formula	space group	method	result
Al2 Ca1 O6 Zr1	R32, #155	DFT-r2SCAN	ΔHf -3.35 eV atom⁻¹
C4 Co1 Fe1 Mn2	I4̄, #82	DFT-PBEsol	calculated density 5.976 g/cc; mean distance to the closest neighbouring atom 1.825 Å; lattice parameter a 4.232 Å; length of lattice vector c 8.461 Å; C-site bond length averaged over the 4 nearest neighbours 1.832 Å